Computed values

crystal	symmetry	case	functional	atomic volume [Å³ per atom]
trigonal HfTiSe2Te2	P-3m1	-	rev-vdW-DF2	26.1
monoclinic Zn5S3Te2	C2	-3% [010] uniaxial strain	PBEsol	22.2
tetragonal FeNi3Al4	P4/mmm	-	EAM (force field)	13.3
monoclinic InSbS3	C2/m	+0.5% (100) biaxial strain	HSE06+D3(BJ)	23.3